First-principles data

When SrSnSb2 [I-42d, No. 122] (temperature: 300, bands: hse06) is calculated with Boltzmann transport with scattering in proportion to the density of states (r2SCAN's bands fitted to HSE06's, with spin-orbit coupling), the Seebeck coefficient without doping at 300 K, with scattering in proportion to the density of states is 332 μV/K.
We ran Boltzmann transport with scattering in proportion to the density of states (r2SCAN's bands fitted to HSE06's, with spin-orbit coupling) on WC-type hafnium monosulfide and found that its Seebeck coefficient without doping at 300 K, with scattering in proportion to the density of states is 59 μV/K, its Seebeck coefficient with 10²⁰ electrons per cm³ at 300 K, with scattering in proportion to the density of states is 125 μV/K and its Seebeck coefficient with 10²⁰ holes per cm³ at 300 K, with scattering in proportion to the density of states is 12 μV/K.
We ran Boltzmann transport with scattering in proportion to the density of states (r2SCAN's bands fitted to HSE06's, with spin-orbit coupling) on Sr2CaGe2N2 [P2_1/m, No. 11] and found that its Seebeck coefficient without doping at 300 K, with scattering in proportion to the density of states is -5 μV/K, its Seebeck coefficient with 10²⁰ electrons per cm³ at 300 K, with scattering in proportion to the density of states is -4 μV/K and its Seebeck coefficient with 10²⁰ holes per cm³ at 300 K, with scattering in proportion to the density of states is -5 μV/K.
When Ni3Hf7S14 [P-3, No. 147] (temperature: 300, bands: hse06) is calculated with Boltzmann transport with scattering in proportion to the density of states (r2SCAN's bands fitted to HSE06's, with spin-orbit coupling), the Seebeck coefficient without doping at 300 K, with scattering in proportion to the density of states is -499 μV/K.
When stannite Cu2HgSnTe4 (temperature: 300, bands: hse06) is calculated with Boltzmann transport with scattering in proportion to the density of states (r2SCAN's bands fitted to HSE06's, with spin-orbit coupling), the Seebeck coefficient without doping at 300 K, with scattering in proportion to the density of states is -231 μV/K.
When La2BiO2 [Cmce, No. 64] (temperature: 300, bands: hse06) is calculated with Boltzmann transport with scattering in proportion to the density of states (r2SCAN's bands fitted to HSE06's, with spin-orbit coupling), the Seebeck coefficient without doping at 300 K, with scattering in proportion to the density of states is 321 μV/K.